Relaxed structures from a DFT study of Pd on Mg's site in MgO (Fm-3m)

They can include metastable forms, forms that only their symmetry keeps from distorting, and reference structures, such as a clean host or a free molecule. Many lattices were held, and may come from another functional. Learned potentials proposed many of the starting structures, and made any amorphous part.

A supercell with the defect (79 Mg, 80 O and 1 Pd atoms, charge +1, net moment 1 μB), relaxed in HSE06:
160
Lattice="4.2038 8.4076 -8.4076 8.4076 8.4076 4.2038 8.4076 -8.4076 4.2038" pbc="T T T"
Mg 4.203 6.285 -6.286
O 6.301 6.316 -6.315
Mg 6.349 8.408 -6.304
O 8.39 2.109 -4.205
Mg 10.465 2.105 -4.204
O 2.102 4.204 -4.204
Mg 4.202 4.204 -4.201
O 6.298 4.212 -4.207
Mg 8.4 4.207 -4.205
O 10.519 4.193 -4.204
O 4.202 6.319 -4.212
Mg 6.308 6.307 -4.204
O 8.408 6.305 -4.206
Mg 10.509 6.309 -4.204
O 6.295 8.408 -4.215
Mg 8.415 8.408 -4.204
O 10.513 8.408 -4.202
O 8.408 10.51 -4.206
Mg 10.509 10.506 -4.204
O 10.519 12.622 -4.204
O 12.61 0 -2.157
Mg 6.306 0 -2.102
O 8.393 0 -2.098
Mg 10.465 0 -2.1
O 2.098 2.093 -2.093
Mg 4.215 2.106 -2.103
O 6.306 2.107 -2.102
Mg 8.396 2.106 -2.101
O 10.513 2.093 -2.111
Mg 12.61 2.122 -2.082
O 14.708 2.092 -2.112
O 4.203 4.207 -2.102
Mg 6.306 4.208 -2.102
O 8.409 4.207 -2.102
Mg 10.505 4.205 -2.102
O 12.609 4.194 -2.114
Mg 14.715 4.203 -2.103
O 6.306 6.311 -2.102
Mg 8.408 6.304 -2.107
O 10.509 6.305 -2.102
Mg 12.61 6.308 -2.1
O 14.706 6.301 -2.104
Mg 16.802 6.303 -2.104
Mg 6.306 8.408 -2.102
O 8.407 8.408 -2.108
Mg 10.513 8.408 -2.106
O 12.607 8.408 -2.1
Mg 14.703 8.408 -2.108
O 16.798 8.407 -2.107
Mg 8.408 10.511 -2.107
O 10.509 10.51 -2.102
Mg 12.61 10.507 -2.1
O 14.706 10.514 -2.104
Mg 16.802 10.512 -2.104
Mg 10.505 12.61 -2.102
O 12.609 12.621 -2.114
Mg 14.714 12.613 -2.103
Mg 6.314 -2.11 0.001
O 8.411 -2.105 0
Mg 10.505 -2.102 0.001
Pd 0 0 0
O 2.212 0 0
Mg 4.26 0 0.002
O 6.317 0 0.003
Mg 8.404 0 0.003
O 10.519 0 -0.01
Mg 12.61 0 0.041
Mg 2.146 2.105 0
O 4.221 2.109 0.001
Mg 6.314 2.11 0.001
O 8.411 2.105 0
Mg 10.505 2.102 0.001
O 12.61 2.088 -0.008
Mg 14.715 2.1 0
Mg 4.211 4.207 0.001
O 6.312 4.212 0.003
Mg 8.409 4.204 -0.003
O 10.509 4.204 0
Mg 12.61 4.204 0.003
O 14.707 4.195 -0.003
Mg 16.808 4.2 -0.001
Mg 6.303 6.307 0
O 8.409 6.319 0.008
Mg 10.514 6.305 -0.001
O 12.607 6.302 0
Mg 14.705 6.298 -0.001
O 16.797 6.299 -0.001
Mg 18.873 6.303 0
Mg 8.409 8.408 -0.04
O 10.5 8.408 0.01
Mg 12.615 8.408 -0.003
O 14.702 8.408 -0.003
Mg 16.759 8.408 -0.002
O 18.806 8.407 0
Mg 10.514 10.51 -0.001
O 12.608 10.513 0
Mg 14.705 10.517 -0.001
O 4.204 -4.204 2.102
Mg 6.304 -4.205 2.103
O 8.41 -4.214 2.114
Mg 10.514 -4.203 2.102
Mg 4.216 -2.105 2.103
O 6.312 -2.106 2.104
Mg 8.409 -2.099 2.1
O 10.51 -2.103 2.102
Mg 12.611 -2.104 2.107
O 4.221 0 2.107
Mg 6.316 0 2.107
O 8.411 0 2.1
Mg 10.505 0 2.106
O 12.612 0 2.108
Mg 4.216 2.104 2.104
O 6.313 2.107 2.104
Mg 8.409 2.099 2.1
O 10.51 2.103 2.102
Mg 12.611 2.104 2.107
O 14.713 2.097 2.102
O 4.204 4.204 2.102
Mg 6.304 4.205 2.103
O 8.41 4.214 2.114
Mg 10.514 4.202 2.102
O 12.61 4.201 2.102
Mg 14.713 4.199 2.102
O 16.816 4.201 2.102
O 6.311 6.316 2.112
Mg 8.409 6.286 2.082
O 10.506 6.314 2.111
Mg 12.622 6.301 2.101
O 14.713 6.3 2.102
Mg 16.804 6.302 2.103
O 18.921 6.314 2.093
Mg 10.554 8.408 2.1
O 12.626 8.408 2.098
O 8.409 8.408 2.157
O 8.407 -6.359 4.204
Mg 8.408 -4.165 4.204
O 10.5 -4.215 4.204
O 8.407 -2.099 4.204
Mg 10.51 -2.099 4.204
O 12.611 -2.102 4.206
Mg 8.408 0 4.204
O 10.506 0 4.202
Mg 12.604 0 4.204
O 14.723 0 4.215
O 8.408 2.099 4.204
Mg 10.51 2.099 4.204
O 12.611 2.102 4.206
Mg 14.711 2.1 4.204
O 16.817 2.089 4.212
Mg 8.408 4.164 4.204
O 10.5 4.215 4.204
Mg 12.619 4.2 4.205
O 14.72 4.195 4.207
Mg 16.817 4.204 4.201
Mg 10.553 6.303 4.204
O 12.629 6.299 4.205
O 8.408 6.359 4.204
Mg 14.669 0 6.304
O 14.718 2.092 6.316
Mg 16.816 2.122 6.286
